Simulation summary

## o-HfO2 (Pca21), strontium–hydrogen complex (Sr(Hf)–H(i)), charge state -3, C1 symmetry
HSE06 at r2SCAN's lattice results
mean distance from H to 2 Hf neighbours (for the defect's H): 2.024 Å